{"compound": "Ti6CN2O3", "space_group": "C2/m, monoclinic", "method": "r2SCAN+D3(BJ)-ATM", "DOS near EF (about ±0.4 eV) [states/eV per atom]": 0.399}